First-principles data

Crystal  Symmetry  Case  Theory  Remark  Result
KScTi2O6  C2/c, #15  -  r2SCAN+D3(BJ)-ATM  -  mh* (harmonic average over directions) 2.679 m0
ordered CdSe0.25S0.5Te0.25  Cm, #8  -  GGA-PBEsol  -  mh* (harmonic average over directions) 0.192 m0; ΔH_mix relative to Cd4Se3Te (Cm) and Cd4S3Te (Cm) 1.433 meV/atom
ZrPt2S2Se4  Cm, #8  -  TASK  -  mh* (harmonic average over directions) 1.251 m0
bismuth selenochloride  Pnma, #62  -  r2SCAN+D4  -  mh* (harmonic average over directions) 1.256 m0
KGaH2  Cmcm  -  WC  doubtful  mh* (harmonic average over directions) 0.289 m0
SnHgSe2  R3m, #160  sheet, 1L nanosheet  rVV10  -  mh* (harmonic average over directions) 0.138 m0
KGaSe2  C2/c  -  GGA-PBEsol  -  mh* (harmonic average over directions) 0.931 m0; Voigt–Reuss–Hill shear modulus 8.49 GPa; polycrystalline Young's modulus (Hill) 21.63 GPa; polycrystalline Poisson's ratio ν (Hill average) 0.275; longitudinal acoustic velocity (polycrystalline average) 2.685 km s⁻¹
Mg5STe2Se2  Cm  -  TASK  -  mh* (harmonic average over directions) 0.692 m0